## SrLaTe2 [P-3m1]
r²SCAN+rVV10 results
shear modulus μ: 24.1 GPa
Young modulus: 61.8 GPa
ν: 0.28
crystal density: 5.68 g/cc
inverse volume compressibility: 46.9 GPa
universal anisotropy index A^U: 2.7

## Ti2FeRh [Fm-3m]
r2SCAN results
shear modulus μ: 70.4 GPa
Young modulus: 185 GPa
ν: 0.32
crystal density: 7.47 g/cc
inverse volume compressibility: 169 GPa
universal anisotropy index A^U: 0.04

## La3N2S [P-3m1]
r2SCAN results
shear modulus μ: 57.4 GPa
Young modulus: 147 GPa
ν: 0.28
crystal density: 6.36 g/cc
inverse volume compressibility: 110 GPa
universal anisotropy index A^U: 0.17

## Ti7Mn2 [C2/m]
r2SCAN results
shear modulus μ: 60.3 GPa
Young modulus: 158 GPa
ν: 0.31
crystal density: 5.33 g/cc
inverse volume compressibility: 137 GPa
universal anisotropy index A^U: 0.59